Calculated properties

At the r²SCAN-D4//ωB97X-D3(BJ) level, the gas-phase dissociative electron attachment e⁻ + Mg(OH)(OEt) → Mg(OH)⁻ + OEt (remark: not checked against measurements; a structure keeps a stray imaginary mode) shows a thermochemical threshold energy at 0 K of 2.74 eV.
At the transition-state theory on rev-vdW-DF2//r²SCAN+rVV10 level, the reaction O-H* + Hf(NMe2)4 → O-Hf(NMe2)3* + HNMe2 (Hf(NMe2)4 = tetrakis(dimethylamido)hafnium) at a full inhibitor layer of butylphosphonic acid (bound by BuPO3H2 + OH* → PC4H10O3* + H2O; 3.4 per nm²), less one molecule per cell, on amorphous TiO2 with 4.1 OH per nm² (1.46 nm² cell, gas at 10 Pa) (remark: not checked against measurements; an unconfirmed saddle; one patch of a glass that a learned potential made; the reference layer relaxed to a lower form; the separated products may be too high; with estimated vibrations) shows a log10 of the net rate per site in s⁻¹, ignoring competing reactions (150 °C) of -14.2, a log10 of the net rate per site in s⁻¹, ignoring competing reactions (250 °C) of -11.8 and a log10 of the net rate per site in s⁻¹, ignoring competing reactions (350 °C) of -10.4.
According to optB88-vdW//r²SCAN+rVV10, the reaction N-H* + HfCp(NMe2)3 → N-Hf(C5H5)(NMe2)2* + HNMe2 (HfCp(NMe2)3 = (cyclopentadienyl)tris(dimethylamido)hafnium) at a full inhibitor layer of trichloro(propyl)silane (bound by Si(nPr)Cl3 + H* → SiC3H7Cl2* + HCl; 2.6 per nm²), less one molecule per cell, on amorphous Si$_{3}$N$_{4}$ film surface with NH$_{2}$ and NH site densities of 4.3 and 4.3 nm⁻², respectively (1.16 nm² supercell) (remark: not checked against measurements; its edge-sharing tetrahedra may be unusually reactive; one patch of a glass that a learned potential made; the slab has a lower form) has a transition-state energy (relative to the separated reactants) of 0.84 eV, an activation barrier (from the adsorbed state) of 1.82 eV, a shift of the transition-state energy by the inhibitor (inhibited less uninhibited surface, each at its best site) of 1.45 eV, a reaction energy (from the separated reactants to the adsorbed products) of 0.85 eV and a reaction energy (from the separated reactants to the separated products) of 0.42 eV.
At the binary-encounter-Bethe (BEB) theory on Hartree-Fock orbitals with an ωB97M-V threshold level, gaseous SeH(vinyl) (name: hydrido(vinyl)selenium) (remark: not checked against measurements) shows a peak total electron-impact ionization cross section of 9.33 Å² and an electron energy at the peak of the ionization cross section of 66 eV.